Simulation summary

At the harmonic transition-state theory on optB88-vdW//rev-vdW-DF2 level, the dissociation of adsorbed SiH into adsorbed H and Si on Rh(111) with 7.0 preadsorbed SiCl per nm² (1.01 nm² cell) (remark: the same calculation in rev-vdW-DF2 missed its lab check on clean surfaces' barriers; the barrier may be too high, as the path starts above the reactants' lowest state; the layer rearranges into a higher form than its reference, and a lower one may exist) shows a lg(k_fwd/s⁻¹) at 200 °C of 3.3, a lg(k_fwd/s⁻¹) at 300 °C of 5.1, a lg(k_fwd/s⁻¹) at 400 °C of 6.3 and a 300 °C reverse rate constant per site at unit coverages, log10(k/s⁻¹) of 5.8.
At the harmonic transition-state theory on r2SCAN+rVV10//rev-vdW-DF2 level, CH2C(CH)O* → CH2CCH* + O* on the Si-terminated NiSi2(111) surface (remark: the same calculation in rev-vdW-DF2 missed its lab check on barriers) shows a lg(k_fwd/s⁻¹) at 200 °C of 1.1, a lg(k_fwd/s⁻¹) at 300 °C of 3.3, a lg(k_fwd/s⁻¹) at 400 °C of 4.9 and a 300 °C reverse rate constant per site at unit coverages, log10(k/s⁻¹) of 6.7.
At the harmonic transition-state theory on rev-vdW-DF2 level, MoO* dissociation to Mo* and O* on the Si-terminated Mo3Si(110) surface (remark: this method missed its lab check on barriers; the saddle has no imaginary mode on a rigid slab) shows a lg(k_fwd/s⁻¹) at 200 °C of 3.1, a lg(k_fwd/s⁻¹) at 300 °C of 4.8, a lg(k_fwd/s⁻¹) at 400 °C of 6.0 and a 300 °C reverse rate constant per site at unit coverages, log10(k/s⁻¹) of 10.1.
At the harmonic transition-state theory on optB88-vdW//rev-vdW-DF2 level, SiCl2F_ad → SiCl2_ad + F_ad on PtSi (011) (Si-terminated, axes b < a < c) (remark: the same calculation in rev-vdW-DF2 missed its lab check on barriers) shows a lg(k_fwd/s⁻¹) at 200 °C of 5.8, a lg(k_fwd/s⁻¹) at 300 °C of 7.0, a lg(k_fwd/s⁻¹) at 400 °C of 7.8 and a 300 °C reverse rate constant per site at unit coverages, log10(k/s⁻¹) of 5.1.
According to harmonic transition-state theory on r2SCAN+rVV10//rev-vdW-DF2, the reaction Ir(C2H4)(Cp)* → Ir(C2H4)* + (Cp)* on Ir(111) (remark: the same calculation in rev-vdW-DF2 missed its lab check on barriers; the barrier may be far too high, as the path may not begin at the reactant's lowest pose; DFT didn't follow the whole path) has a lg(k_fwd/s⁻¹) at 200 °C of 3.8, a lg(k_fwd/s⁻¹) at 300 °C of 5.4, a lg(k_fwd/s⁻¹) at 400 °C of 6.5 and a 300 °C reverse rate constant per site at unit coverages, log10(k/s⁻¹) of 1.3.
At the harmonic transition-state theory on optB88-vdW//rev-vdW-DF2 level, the reaction Mo(N(CH3)2)4* → Mo(CH3NCH2)(N(CH3)2)3* + H* on Mo(110) (remark: the same calculation in rev-vdW-DF2 missed its lab check on barriers) shows a lg(k_fwd/s⁻¹) at 200 °C of 9.4, a lg(k_fwd/s⁻¹) at 300 °C of 10.0, a lg(k_fwd/s⁻¹) at 400 °C of 10.5, a 300 °C reverse rate constant per site at unit coverages, log10(k/s⁻¹) of -0.8 and a log10 of the probability of reaction per surface impingement from the gas at 300 °C of 0.0.
At the harmonic transition-state theory on RPBE//rev-vdW-DF2 level, the reaction cyclo[CH2CH2CH2CHCHCH]* → chd* + H* on Al-terminated γ-TiAl(110) (chd: 1,3-cyclohexadiene) shows a lg(k_fwd/s⁻¹) at 200 °C of 2.2, a lg(k_fwd/s⁻¹) at 300 °C of 4.2, a lg(k_fwd/s⁻¹) at 400 °C of 5.5 and a 300 °C reverse rate constant per site at unit coverages, log10(k/s⁻¹) of 4.4.
At the harmonic transition-state theory on optB88-vdW//rev-vdW-DF2 level, the reaction SiH3OCH(CH2N(CH3)2)(CH3)* → dmap* + SiH3* on Ni/Si-terminated NiSi(010) (axes b < a < c) (dmap: 1-dimethylamino-2-propoxide) (remark: the same calculation in rev-vdW-DF2 missed its lab check on barriers; the saddle has no imaginary mode on a rigid slab; the barrier may be too low, as DFT didn't follow the whole path; it probably has a faster way to split) shows a lg(k_fwd/s⁻¹) at 200 °C of 12.9, a lg(k_fwd/s⁻¹) at 300 °C of 12.9, a lg(k_fwd/s⁻¹) at 400 °C of 12.8 and a log10 of the probability of reaction per surface impingement from the gas at 300 °C of 0.0.
According to harmonic transition-state theory on rev-vdW-DF2, the surface step H2O* + I* ⟶ HI* + OH* on RuSi(110) with the CsCl structure and mixed Ru/Si termination (remark: this method missed its lab check on barriers) has a log10 of the forward reaction rate per site in s⁻¹ at unit coverages and 200 °C of 1.3, a log10 of the forward reaction rate per site in s⁻¹ at unit coverages and 300 °C of 3.0, a log10 of the forward reaction rate per site in s⁻¹ at unit coverages and 400 °C of 4.3 and a 300 °C reverse rate constant per site at unit coverages, log10(k/s⁻¹) of 11.6.
At the harmonic transition-state theory on RPBE//rev-vdW-DF2 level, the reaction RuCp2* → Ru(cyclo[CCHCHCHCH])(Cp)* + H* on Ru(0001) precovered with 10.1 H per nm² (1.59 nm² cell) (remark: the search may have missed a lower arrangement of the layer; may be too fast, as any rise to the separated fragments isn't counted; the reactant is unbound in this method, so this means little) shows a lg(k_fwd/s⁻¹) at 200 °C of 12.1, a lg(k_fwd/s⁻¹) at 300 °C of 12.2 and a lg(k_fwd/s⁻¹) at 400 °C of 12.3.
According to harmonic transition-state theory on r2SCAN+rVV10//rev-vdW-DF2, the elementary step MoO2Br2* → MoO2Br* + Br* on Si-terminated MoSi2(10-11) (hexagonal phase) (remark: the same calculation in rev-vdW-DF2 missed its lab check on barriers) has a lg(k_fwd/s⁻¹) at 200 °C of 12.0, a lg(k_fwd/s⁻¹) at 300 °C of 12.1, a lg(k_fwd/s⁻¹) at 400 °C of 12.1 and a log10 of the probability of reaction per surface impingement from the gas at 300 °C of 0.0.
At the harmonic transition-state theory on optB88-vdW//rev-vdW-DF2 level, the reaction SiCH3* → CH3* + Si* on Cu(111) (remark: the same calculation in rev-vdW-DF2 missed its lab check on barriers) shows a lg(k_fwd/s⁻¹) at 200 °C of -3.0, a lg(k_fwd/s⁻¹) at 300 °C of -0.2, a lg(k_fwd/s⁻¹) at 400 °C of 1.7 and a 300 °C reverse rate constant per site at unit coverages, log10(k/s⁻¹) of 10.2.
According to harmonic transition-state theory on rev-vdW-DF2, the splitting of surface-bound Al(CH3) into one aluminum adatom and adsorbed CH3 on the (110) face of tungsten (remark: this method missed its lab check on barriers; no saddle, as the path falls straight to the products) has a lg(k_fwd/s⁻¹) at 200 °C of 4.8, a lg(k_fwd/s⁻¹) at 300 °C of 5.9, a lg(k_fwd/s⁻¹) at 400 °C of 6.7 and a 300 °C reverse rate constant per site at unit coverages, log10(k/s⁻¹) of 6.7.
According to harmonic transition-state theory on RPBE//rev-vdW-DF2, the elementary step SiHI* + * → SiH* + I* on C54-TiSi2(111) with Si termination has a lg(k_fwd/s⁻¹) at 200 °C of 8.1, a lg(k_fwd/s⁻¹) at 300 °C of 8.9, a lg(k_fwd/s⁻¹) at 400 °C of 9.5 and a 300 °C reverse rate constant per site at unit coverages, log10(k/s⁻¹) of 9.6.
According to harmonic transition-state theory on r2SCAN+rVV10//rev-vdW-DF2, COH* → CO* + H* on Al/Ni-terminated NiAl(110) (remark: the same calculation in rev-vdW-DF2 missed its lab check on barriers) has a lg(k_fwd/s⁻¹) at 200 °C of 4.1, a lg(k_fwd/s⁻¹) at 300 °C of 5.6, a lg(k_fwd/s⁻¹) at 400 °C of 6.6 and a 300 °C reverse rate constant per site at unit coverages, log10(k/s⁻¹) of -6.4.
At the harmonic transition-state theory on RPBE//rev-vdW-DF2 level, BN(ads) → B(ads) + N(ads) on δ-Ni2Si(100) (Ni-terminated, cell axes b < a < c) (remark: the saddle has no imaginary mode on a rigid slab; the surface itself rearranges) shows a lg(k_fwd/s⁻¹) at 200 °C of -5.6, a lg(k_fwd/s⁻¹) at 300 °C of -2.4, a lg(k_fwd/s⁻¹) at 400 °C of -0.2 and a 300 °C reverse rate constant per site at unit coverages, log10(k/s⁻¹) of 8.0.
At the harmonic transition-state theory on r2SCAN+rVV10//rev-vdW-DF2 level, the reaction W(CH3C(CH2)(CH3)N)* → W* + CH3C(CH2)(CH3)N* on Si-terminated tetragonal WSi2(112) (remark: the same calculation in rev-vdW-DF2 missed its lab check on barriers; the saddle has no imaginary mode on a rigid slab; the barrier may be too low, as DFT didn't follow the whole path; a much lower path may exist; an earlier saddle may be higher) shows a lg(k_fwd/s⁻¹) at 200 °C of -4.6, a lg(k_fwd/s⁻¹) at 300 °C of -1.7, a lg(k_fwd/s⁻¹) at 400 °C of 0.4 and a 300 °C reverse rate constant per site at unit coverages, log10(k/s⁻¹) of 3.1.
According to harmonic transition-state theory on optB88-vdW//rev-vdW-DF2, the reaction Ta((CH3)3CN)(N(CH3)2)2(NH3)* → Ta((CH3)3CN)(N(CH3)2)(NH3)* + N(CH3)2* on N-terminated ε-TaN(10-11) (remark: the same calculation in rev-vdW-DF2 missed its lab check on barriers; the barrier may be too low, as DFT didn't follow the whole path) has a lg(k_fwd/s⁻¹) at 200 °C of 7.8, a lg(k_fwd/s⁻¹) at 300 °C of 8.9, a lg(k_fwd/s⁻¹) at 400 °C of 9.6 and a 300 °C reverse rate constant per site at unit coverages, log10(k/s⁻¹) of -1.7.
According to harmonic transition-state theory on rev-vdW-DF2, the reaction Ti(N(CH3)2)* + H* → Ti* + HN(CH3)2* on Si-terminated TiSi(210) (axes b < c < a) (remark: this method missed its lab check on barriers; the saddle is only one stage's, and another may be higher; DFT didn't follow the whole path) has a log10 of the forward reaction rate per site in s⁻¹ at unit coverages and 200 °C of -3.3, a log10 of the forward reaction rate per site in s⁻¹ at unit coverages and 300 °C of -0.5, a log10 of the forward reaction rate per site in s⁻¹ at unit coverages and 400 °C of 1.4 and a 300 °C reverse rate constant per site at unit coverages, log10(k/s⁻¹) of 5.8.
According to harmonic transition-state theory on rev-vdW-DF2, SiBr3CH3* → SiBr3* + CH3* on Si-terminated NbSi2(10-12) (remark: this method missed its lab check on barriers; only an estimate, as no saddle converged; further bonds break past the saddle) has a lg(k_fwd/s⁻¹) at 200 °C of -0.1, a lg(k_fwd/s⁻¹) at 300 °C of 2.2, a lg(k_fwd/s⁻¹) at 400 °C of 3.8, a 300 °C reverse rate constant per site at unit coverages, log10(k/s⁻¹) of -5.1 and a log10 of the probability of reaction per surface impingement from the gas at 300 °C of -10.9.